{"compound": "Y2C3N6", "space_group": "#12", "system": "Al substitutional on C (AlC) (site 1 of 2), 1-in-9 replacement", "method": "DFT-LDA", "net μ_spin per cell [μ_B]": 1, "maximum spin magnetic moment on a single atom [μ_B]": 0.566}